Computed values

The 197Au Mössbauer spectrum of CaAgAuZn2 (Imm2) was studied in DFT-r2SCAN, where its quadrupole splitting ΔEQ of Au equals -2.14 mm/s, its EFG tensor eigenvalue Vzz for Au equals -20.1 ×10²¹ V/m² and its Au-site field-gradient asymmetry parameter equals 0.15.
Within r2SCAN with spin–orbit coupling, Ba₃CoO₅ (I4/mcm) is found to have a cobalt orbital moment m_orb for S ∥ c of 0.042 μ_B and an orbital moment of Co for a-axis magnetisation of 0.037 μ_B.
karrooite (MgTi₂O₅) (geometry: r2SCAN) was studied in G0W0 and the Bethe-Salpeter equation, for the lowest exciton, which may be dark or indirect, where its calculated optical band gap equals 4.05 eV. In the lab, it shows a band gap of 3.6 eV (298 K).
Within DFT-r2SCAN, CoPtGe (P2₁/m) is found to have a Curie temperature of 265 K.
ScHf₂CuAu₂Zn₃ (Amm2) was studied in DFT-r2SCAN, where its EFG tensor eigenvalue Vzz for Au equals 28.1 ×10²¹ V/m², its Au-site field-gradient asymmetry parameter equals 0.19, its magnitude of e²qQ/h at the Au site equals 371 MHz and its position of the highest-frequency peak in the gold NQR spectrum equals 187 MHz.
Within DFT-r2SCAN, Mg₃Rh₂Pt (P3̄m1) is found to have an EFG tensor eigenvalue Vzz for Pt of 0.44 ×10²¹ V/m² and a Pt-site field-gradient asymmetry parameter of 0.00.
Within DFT-r2SCAN, A-site-ordered perovskite LaCu₃Ru₄O₁₂ is found to have a stiffness constant D in the magnon dispersion E = Dq² of 500 meV Å² and a micromagnetic exchange stiffness of 3.8 pJ/m.
FeNi₂Pt (I4̄m2) was studied in r2SCAN with spin–orbit coupling, where its iron orbital moment m_orb for S ∥ c equals 0.070 μ_B, its platinum orbital moment m_orb for S ∥ c equals 0.098 μ_B, its orbital moment of Fe for a-axis magnetisation equals 0.076 μ_B and its orbital moment of Pt for a-axis magnetisation equals 0.097 μ_B.
Sr₃CaRhO₆ (R3̄c) was studied in r2SCAN shifted to the HSE06 gap, where its coefficient of direct absorption for 589 nm light equals 9.8 per μm.
Within r2SCAN+rVV10, Ga3AsTeSe2 (Cm) is found to have a Te a-axis RMS displacement at 298 K of 0.100 Å, an RMS atomic displacement (Te, b axis, 298 K) of 0.101 Å, a 298 K rms displacement ⟨u_c²⟩^(1/2) of tellurium atoms of 0.108 Å, a Se a-axis RMS displacement at 298 K of 0.105 Å, an RMS atomic displacement (Se, b axis, 298 K) of 0.130 Å and a 298 K rms displacement ⟨u_c²⟩^(1/2) of selenium atoms of 0.099 Å.
Within r2SCAN with HSE06 band edges, a Nb_Ti center in ilmenite-type ZnTiO₃ (growth conditions most conducive to defect formation) is found to have a defect formation enthalpy with the Fermi energy at midgap of -0.87 eV.
HfCo₂Cu (P4/mmm) was studied in r2SCAN with spin–orbit coupling, where its hafnium orbital moment m_orb for S ∥ c equals -0.014 μ_B and its orbital moment of Hf for a-axis magnetisation equals -0.016 μ_B.
Within DFT-r2SCAN, 197Au Mössbauer spectroscopy of TiAuZn (P6₃/mmc) is found to have a quadrupole splitting ΔEQ of Au of 2.95 mm/s and an EFG tensor eigenvalue Vzz for Au of 27.8 ×10²¹ V/m².
cubic TaC (100) grown on rhombohedral Ga₃PO₇ (112̄0) was studied in r2SCAN+rVV10 (remark: this method failed a lab check: work of separation), where its interfacial work of separation equals 1.75 J m⁻².
Within r2SCAN+rVV10 and r2SCAN, MgCdSe₂ (Cm) is found to have a m* (hole polaron) of 1.6 m_0.
193Ir Mössbauer spectroscopy of La₂IrPt₃Si₄ (P4̄m2) was studied in DFT-r2SCAN, where its quadrupole splitting ΔEQ of Ir equals -2.69 mm/s, its EFG tensor eigenvalue Vzz for Ir equals -17.5 ×10²¹ V/m² and its Ir-site field-gradient asymmetry parameter equals 0.00.
SrLaAu (Cmcm) was studied in DFT-r2SCAN, where its EFG tensor eigenvalue Vzz for La equals 12.0 ×10²¹ V/m².
CdZnTeSe (I2₁2₁2₁) was studied in r2SCAN+rVV10 and r2SCAN, where its m* (hole polaron) equals 0.62 m_0.
Within r2SCAN+rVV10, Tl₂HgO₂ (P2₁/c) is found to have an EFG tensor eigenvalue Vzz for Hg of -71.1 ×10²¹ V/m², a Hg-site field-gradient asymmetry parameter of 0.05, a magnitude of e²qQ/h at the Hg site of 665 MHz and a position of the highest-frequency peak in the mercury NQR spectrum of 333 MHz.
Within r2SCAN+U+rVV10 shifted to the HSE06 gap, K₂Hg₂NiBr₈ (C2/m) is found to have a refractive index at 589 nm for light polarized along b of 1.95, a refractive index at 12° from [001] at a wavelength of 589 nm of 1.97 and a refractive index at 589 nm for light polarized at 28° to a of 2.26.
Within DFT-r2SCAN, 193Ir Mössbauer spectroscopy of La₂RhIrGe₄ (Amm2) is found to have a quadrupole splitting ΔEQ of Ir of 0.67 mm/s, an EFG tensor eigenvalue Vzz for Ir of 3.81 ×10²¹ V/m² and an Ir-site field-gradient asymmetry parameter of 0.94.
Within r2SCAN+rVV10 with HSE06 band edges, the cubic PbSe (100)/trigonal SnS₂ (0001) heterojunction (remark: this method missed its lab check) is found to have a conduction band offset of PbSe with respect to SnS₂ of 0.11 eV.
The 193Ir Mössbauer spectrum of LaSc2Ir2 (I4/mmm) was studied in DFT-r2SCAN, where its quadrupole splitting ΔEQ of Ir equals -4.11 mm/s, its EFG tensor eigenvalue Vzz for Ir equals -26.6 ×10²¹ V/m² and its Ir-site field-gradient asymmetry parameter equals 0.00.
Within DFT-r2SCAN, the 197Au Mössbauer spectrum of La3Au2Al7 (R-3m) is found to have a quadrupole splitting ΔEQ of Au of -1.65 mm/s, an EFG tensor eigenvalue Vzz for Au of -15.6 ×10²¹ V/m² and an Au-site field-gradient asymmetry parameter of 0.00.
Within r2SCAN with spin–orbit coupling, V₃Ni₄Pt₄ (Immm) is found to have a magnetocrystalline anisotropy energy per unit volume of 0.55 MJ/m³ and a magnetocrystalline energy of 0.25 meV per magnetic atom.
Zr₃Zn₃Al (Imm2) was studied in DFT-r2SCAN, where its Al-site field-gradient asymmetry parameter equals 0.19.
Sr₂CrN₃ (Cmcm) was studied in r2SCAN with spin–orbit coupling, where its magnetocrystalline anisotropy energy per unit volume equals 0.059 MJ/m³ and its magnetocrystalline energy equals 0.036 meV per magnetic atom.
Within r2SCAN with HSE06 band edges, Nb on Hf's site in MgHf2O5 (Cmcm) is found to have a number of unpaired electrons (q = -3) of 0.00.
Within r2SCAN with HSE06 band edges, a Siᵢ center in rutile TiO₂ (growth conditions most conducive to defect formation) (remark: further charges may be stable) is found to have a defect formation energy at the valence band maximum (q = +4) of -10.85 eV and a defect formation energy at the valence band maximum (q = +3) of -7.59 eV.
Ag₂U₃S₈ (C2/m) was studied in r2SCAN+rVV10 shifted to the HSE06 gap, where its refractive index at 589 nm for light polarized at 16° to a equals 3.04, its refractive index at 589 nm for light polarized along b equals 3.13 and its refractive index at 22° from [001] at a wavelength of 589 nm equals 3.45.
Within DFT-r2SCAN, spinel CuFeRh₄S₈ (F4̄3m) is found to have a Néel transition temperature of 77 K, a mean-field estimate of the ordering temperature of 104 K, a Curie–Weiss temperature of -112 K and a total magnon bandwidth W_mag of 12 meV.
Tl₃AsO₄ (P6₃) was studied in DFT-r2SCAN, where its 298 K rms displacement ⟨u_c²⟩^(1/2) of thallium atoms equals 0.168 Å, its rms vibrational amplitude of thallium in a direction perpendicular to c at 298 K equals 0.159 Å, its 298 K rms displacement ⟨u_c²⟩^(1/2) of arsenic atoms equals 0.118 Å, its rms vibrational amplitude of arsenic in a direction perpendicular to c at 298 K equals 0.135 Å, its 298 K rms displacement ⟨u_c²⟩^(1/2) of oxygen atoms equals 0.157 Å and its rms vibrational amplitude of oxygen in a direction perpendicular to c at 298 K equals 0.170 Å.